DFT results

perovskite sodium antimonate (space group Pnma) / r2SCAN meta-GGA / density 5.67 g/cm³ / energy above competing phases 49 meV/atom / cohesive energy 4.17 eV/atom [observed: NaSbO3 (brizziite, R-3): density = 4.95 g/cm³ (calculated from X-ray cell)]
β-molybdenum digermanide (space group I4/mmm) / r2SCAN meta-GGA / density 8.87 g/cm³ / energy above competing phases 47 meV/atom / cohesive energy 4.55 eV/atom / states at Fermi level 0.12 per eV per atom [observed: density = 8.91 g/cm³ (β, MoSi2 type, X-ray)]
hexagonal HgWN<sub>2</sub> (space group P6<sub>3</sub>/mmc) / r2SCAN meta-GGA / density 13.18 g/cm³ / energy above competing phases 465 meV/atom / cohesive energy 4.39 eV/atom / states at Fermi level 0.38 per eV per atom
monoclinic Cd<sub>4</sub>SiSe<sub>6</sub> (space group Cc) / r2SCAN+rVV10 / density 5.52 g/cm³ / energy above competing phases -15 meV/atom / cohesive energy 3.08 eV/atom [observed: density = 5.543 g/cm³ (monoclinic, calculated from X-ray cell)]
monoclinic SrCaTi<sub>2</sub>Ge<sub>2</sub>O<sub>10</sub> (space group P2<sub>1</sub>) / r2SCAN+rVV10 / density 4.47 g/cm³ / energy above competing phases 1 meV/atom / cohesive energy 6.08 eV/atom
NbIBr3 (space group Immm) / r2SCAN+rVV10 / density 4.91 g/cm³ / energy above competing phases 4 meV/atom / cohesive energy 3.45 eV/atom
Ag7Sn (space group Fm-3m) / r2SCAN+rVV10 / density 10.30 g/cm³ / energy above competing phases 2 meV/atom / cohesive energy 3.20 eV/atom / states at Fermi level 0.20 per eV per atom
keithconnite (Pd<sub>20</sub>Te<sub>7</sub>) / r2SCAN meta-GGA / density 10.80 g/cm³ / energy above competing phases 0 meV/atom / cohesive energy 3.91 eV/atom / states at Fermi level 0.47 per eV per atom
monoclinic PdAuO<sub>2</sub> (space group C2/m) / r2SCAN meta-GGA / density 10.26 g/cm³ / energy above competing phases 61 meV/atom / cohesive energy 3.62 eV/atom / states at Fermi level 0.11 per eV per atom
monoclinic Ta<sub>5</sub>W (space group C2/m) / r2SCAN+rVV10 / density 17.23 g/cm³ / energy above competing phases 9 meV/atom / cohesive energy 8.38 eV/atom / states at Fermi level 1.02 per eV per atom
hexagonal LaHg<sub>2</sub> (space group P6/mmm) / r2SCAN meta-GGA / density 11.27 g/cm³ / energy above competing phases -23 meV/atom / cohesive energy 2.20 eV/atom / states at Fermi level 0.69 per eV per atom
tetragonal ordered Mg<sub>0.5</sub>Hg<sub>0.5</sub>Te (space group P-4m2) / r2SCAN+rVV10 / density 5.86 g/cm³ / energy above competing phases 15 meV/atom / cohesive energy 2.47 eV/atom
cubic Ta<sub>6</sub>Cu<sub>8</sub>Be<sub>15</sub> (space group Fm-3m) / r2SCAN meta-GGA / density 9.22 g/cm³ / energy above competing phases -45 meV/atom / cohesive energy 4.92 eV/atom / states at Fermi level 0.19 per eV per atom
orthorhombic HfNb<sub>2</sub>C (space group Cmmm) / r2SCAN meta-GGA / density 9.71 g/cm³ / energy above competing phases 103 meV/atom / cohesive energy 7.16 eV/atom / states at Fermi level 0.49 per eV per atom
rhombohedral ZnAl (space group R-3m) / r2SCAN+D4 / density 5.10 g/cm³ / energy above competing phases 24 meV/atom / states at Fermi level 0.28 per eV per atom
TiV2C (space group Cmcm) / r2SCAN meta-GGA / density 5.83 g/cm³ / energy above competing phases 89 meV/atom / states at Fermi level 0.69 per eV per atom
orthorhombic BaZn<sub>2</sub>O<sub>3</sub> (space group Immm) / r2SCAN+rVV10 / density 6.67 g/cm³ / energy above competing phases 8 meV/atom / cohesive energy 4.45 eV/atom
trirutile zinc antimonate / r2SCAN meta-GGA / density 6.58 g/cm³ / energy above competing phases -117 meV/atom / cohesive energy 4.19 eV/atom [observed: density = 6.73 g/cm³ (ordoñezite, calculated from X-ray cell)]
orthorhombic Mg<sub>2</sub>GeSe<sub>4</sub> (space group Pnma) / r2SCAN meta-GGA / density 4.33 g/cm³ / energy above competing phases -14 meV/atom / cohesive energy 3.48 eV/atom
Nb6GaC4 (space group Cmcm) / r2SCAN meta-GGA / density 7.85 g/cm³ / energy above competing phases 19 meV/atom / cohesive energy 7.18 eV/atom / states at Fermi level 0.35 per eV per atom
tetragonal barium squarate (space group I4/mcm) / r2SCAN+rVV10 / density 3.35 g/cm³ / energy above competing phases 327 meV/atom / cohesive energy 6.23 eV/atom
wurtzite zinc oxide (space group P6<sub>3</sub>mc) / r2SCAN meta-GGA / density 5.72 g/cm³ / energy above competing phases -971 meV/atom / cohesive energy 3.79 eV/atom [observed: density = 5.68 g/cm³ (hexagonal (6mm), single crystal), cohesive energy = 3.78 eV per atom (heats of formation)]
orthorhombic copper germanium sulfide (space group Imm2) / r2SCAN meta-GGA / density 4.47 g/cm³ / energy above competing phases 11 meV/atom / cohesive energy 3.83 eV/atom / states at Fermi level 0.04 per eV per atom [observed: Cu2GeS3 (cubic, F-43m): density = 4.45 g/cm³ (experimental, not X-ray)]
cubic La<sub>3</sub>Pd<sub>6</sub>Ga<sub>2</sub> (space group Im-3m) / r2SCAN meta-GGA / density 8.89 g/cm³ / energy above competing phases 47 meV/atom / cohesive energy 4.67 eV/atom / states at Fermi level 0.64 per eV per atom